First-principles data

| crystal | space group | case | theory | remark | result |
|---|---|---|---|---|---|
| α-cristobalite SiO2(101) with 4.9 single silanols per nm² | - | band of the antisymmetric Si-O stretch of O bonded to two Si (one mode per cell) at the reacting site after the step O-H* + SiH2I2 → O-SiH2I* + HI, 1.6 nm² cell | r2SCAN+rVV10 | the product may have lower forms | mean internuclear distance r of the bonds taking part in the stretch 1.611 Å; axial component of the bond's Cartesian interatomic force constant 27.9 eV/Å² |
| InGaZnO4 | P2/m | vacancy of O, Ga and Zn ordered in rows, charge +2, on the O site with 1 Ga at 1.94 Å and 3 In at 2.21 to 2.23 Å, atom: In with 5 O at 2.10 to 2.21 Å, 2.4 Å from the defect | HSE06 ΔSCF on r2SCAN geometries | such values missed their lab check, which had only other elements | In 3d core-level shift relative to the same site in the perfect crystal 0.99 eV; In 3d BE shift referenced to the mean over In sites in the pristine host 1.01 eV |
| α-Al2O3 | R-3c | F on O's site next to a vacancy of O, charge 0, spin 1/2, about C1 symmetry, nucleus: Al with 3 O at 1.87 to 2.05 Å, with the most spin | PBEsol on HSE06 geometries | the isotropic part lacks core polarization | ²⁷Al Fermi contact coupling A_iso 111 MHz; b(²⁷Al) = (A∥ − A_iso)/2 31.8 MHz |
| W at the (11-24)[1-100] symmetric tilt grain boundary in hcp Ru | - | 1.55 solute atoms per nm² | GGA-PBEsol | the same calculation in r2SCAN missed its lab check | lowest segregation energy E_seg,min with respect to the most stable solute site in bulk Ru (negative if bound) -0.13 eV |
| scandium–bismuth neutral-atom pair in isolation | - | spin treatment: unrestricted, state: lowest found | scalar-relativistic r2SCAN | - | ⟨S²⟩ value at R = 0.7 Å 2.02; ⟨S²⟩ value at R = 0.8 Å 2.01; ⟨S²⟩ value at R = 0.9 Å 2.00; ⟨S²⟩ value at R = 1 Å 2.00; ⟨S²⟩ value at R = 1.1 Å 2.01; ⟨S²⟩ value at R = 1.2 Å 2.01 |
| Si(111), with one H on each top Si atom | - | etch step (*Si)3Si• + PF5(g) → (*Si)3SiF + PF4(g) (the dangling bond taking F from PF5), 1.15 nm² cell | HSE06-D3(BJ)//r2SCAN+rVV10 with a ωB97M-V cluster correction | r2SCAN+rVV10 missed its lab check on barriers; semilocal DFT tends to lower or remove radicals' barriers | ΔE‡ relative to the adsorbed reactants 1.18 eV; transition state energy ETS referenced to the free reactants 0.97 eV; backward barrier from the surface-bound products 1.44 eV; ΔE_overall (maximum of later-state minus earlier-state energy, incl. desorption) 1.18 eV |
| baddeleyite-type hafnia | - | Ru at an interstitial site, charge +1, spin 1/2, about Ci symmetry, nucleus: O with 1 Ru at 2.06 Å and 3 Hf at 2.10 to 2.20 Å, 2.06 Å from the atom with the most spin, mean of 2 alike | DD-PBE0 on HSE06 geometries | - | ¹⁷O isotropic hyperfine coupling constant -2.26 MHz; axial component of the ¹⁷O hyperfine tensor, (A∥ − A_iso)/2 -2.72 MHz; nuclear quadrupole coupling constant of ¹⁷O -3.16 MHz; integrated spin magnetization in the atom's Voronoi volume 0.012 electrons |
| Mo(PhEt)2 adsorbed on Mo(110) precovered with 9.1 O per nm² | - | 1.75 nm² cell, PhEt: ethylbenzene | rev-vdW-DF2 | this method missed its lab check on clean surfaces; includes a transfer of charge that depends on the cell, and is probably overstated | energy of adsorption (negative = exothermic) -1.76 eV |
| reaction Ir(EtCp)(cod)* → Ir(cyclo[C(CHCH3)CHCHCHCH])(cod)* + H* on Ir(111) | - | cod: 1,5-cyclooctadiene | rev-vdW-DF2 | this method missed its lab check | activation energy from the adsorbed reactant 0.54 eV; transition-state energy relative to the gas-phase reactant -0.80 eV |
| L21 Cu2HfAl | - | crystal structure from r2SCAN | r²SCAN | - | ⟨vF⟩ 8.19 ×10⁵ m/s |
| Ag atom inserted into amorphous SiO2 | - | ensemble mean over amorphous models, lowest-energy site in each | r²SCAN | not checked against measurements; a learned potential made the glass; an electronic state is unsure; inside a band | (+2/+1) double donor level above the valence band -0.88 eV |
| clean RuAl(110) | - | Ga atom (bonded to 2 C, and to 2 Ru and Al of the surface) of intact adsorbed GaEt3, coverage 1.00 × 10¹⁴ cm⁻² | PBEsol ΔSCF on r2SCAN+rVV10 geometries | not checked against measurements; partly dissociated, with a bond stretched by over 18%; at best metastable, as a reacted form is lower | core-level Ga 2p3/2 binding-energy shift (relative to Ga bonded to 3 C in gaseous GaEt3, after adding the adsorbate-free surface's work function) -1.75 eV |
| gaseous Ni(CO)2(N2)⁻ | - | doublet, anion of: dicarbonyl(dinitrogen)nickel | ωB97X-D3(BJ) | - | Hirshfeld charge of the nickel atom -0.21 e; Hirshfeld charge on each CO ligand -0.29 e; Hirshfeld charge on the dinitrogen ligand -0.20 e; Hirshfeld spin population ρ_spin(Ni) 0.11; sum of the C and O Hirshfeld spin populations in each carbonyl ligand 0.30; Hirshfeld spin population on the dinitrogen ligand 0.28 |
| gaseous MoHF3⁻ | - | quartet, anion of: trifluorohydridomolybdenum | r2SCAN-D4//ωB97X-D3(BJ) | - | electronic energy of the S = 1/2 state relative to the S = 3/2 state 0.44 eV |
| Tl | Fm-3m | r2SCAN structure | HSE06 + Boltzmann transport with a constant mean free path | not checked against measurements; the lattice has imaginary phonons at 295 K in one or more functionals | transverse ordinary magnetoresistance Δρ/ρ0 (three-axis mean, B × mean free path = 100 T·nm) 0.67 %; transverse ordinary magnetoresistance Δρ/ρ0 (three-axis mean, B × mean free path = 1000 T·nm) 18 %; orbital Δρ∥/ρ0 averaged over three axes at Bℓ = 100 T·nm 0.35 %; orbital Δρ∥/ρ0 averaged over three axes at Bℓ = 1000 T·nm 7.8 % |
| the gas-phase dissociation ReOF2 → ReOF + F | - | - | r2SCAN-D4//ωB97X-D3(BJ) | not checked against measurements | BDE(0 K) 5.60 eV |